Simulation summary

Calculations on N on O's site next to Si on Hf's site in HfZrO4 [Pc] (polar orthorhombic phase, Hf and Zr in alternate (001) planes, charge +2, spin 1/2, on the O site with 2 Hf and 2 Zr at a mean 2.19 Å, about C1 symmetry, nucleus: Hf with 7 O at 2.09 to 2.24 Å, 3.5 Å from the atom with the most spin) with r2SCAN on HSE06 geometries yield a site spin magnetisation (Voronoi-cell integration) of 0.002 electrons. With hybrid DFT (HSE06), we obtain for Na substituting for Ge (Na_Ge) in zinc-blende Ge₀.₅Si₀.₅ an ε(1+/0) − E_v of 0.24 eV and an E_c − ε(1+/0) of 0.85 eV. With r2SCAN molecular dynamics, we obtain for one impact of a neutral 5 eV H atom on single-layer WSe₂ (0 K slab, normal-incidence trajectory whose line lies 0.51 Å from Se at the top and 1.48 Å from W 1.7 Å under the top) (remark: the error in the total energy is over a tenth of the energy lost; one trajectory, not a mean) a kinetic energy of the remaining atoms at the end of the simulation (95 fs) of 0.05 eV, a potential energy change at the end of the simulation (95 fs) of 0.08 eV and an energy lost to the surrounding solid (modeled as damping) by the end of the simulation at 95 fs of 0.00 eV. Calculations on a Zn atom (bonded to 3 O at 1.87 to 1.95 Å) in amorphous ternary oxide containing gallium and zinc in a mole ratio of 1 to 2 (quenched, defect-free, sample ID 4) with HSE06 on r2SCAN geometries (remark: such values missed their lab check; a learned potential made the glass) yield a ⁶⁷Zn quadrupole coupling constant (C_Q) of 49.4 MHz. With RPBE on rescaled r2SCAN geometries, we obtain for He trapped at a vacancy of Al in Ni2Al3 [P-3m1] (the lowest of the inequivalent Al sites) (remark: not checked against measurements; a lower form may have been missed; includes the vacancy's move to another kind of site) a common logarithm of the vacancy content per matrix atom that puts half of the He in He–vacancy complexes at 100 °C of -2.5, a common logarithm of the vacancy content per matrix atom that puts half of the He in He–vacancy complexes at 400 °C of -2.1 and a common logarithm of the vacancy content per matrix atom that puts half of the He in He–vacancy complexes at 800 °C of -1.9. With DFT (r2SCAN), we obtain for an extra Ni atom in hydrogenated amorphous silicon carbonitride (SiCN:H) with 21% H (charge 0, mean over cells' lowest sites) (remark: not checked against measurements; the glass is a bond-switching model; the guest binds to a flaw of the glass in some cells; the glass settled further in some cells) a solution energy with bulk nickel as the reference state of 0.38 eV and a dissolution energy with respect to a free Ni atom of -4.21 eV. Calculations on the band of the rock of CH3 bonded to C (mixed with the rock of CH2 bonded to C and O; the 3rd highest in wavenumber of 3 such; 3 modes per cell) at the reacting site after the step O-H* + Hf(OEt)4 → O-Hf(OEt)3* + EtOH on α-cristobalite SiO2(101) with 4.9 single silanols per nm² (1.6 nm² cell) with r2SCAN+rVV10 (remark: not checked against measurements; the product may have lower forms) yield an IR band intensity per simulation cell (electric field along the surface normal) of 0.5 km/mol. Calculations on the gas-phase reaction Cu(hfac)(PH3) → Cu(hfac) + PH3 (hfac: hexafluoroacetylacetonato) with ωB97M-V//PBE0-D3(BJ) (remark: this method missed its lab check) yield a Δ_rG (700 K, 1 bar) of 42 kJ mol⁻¹.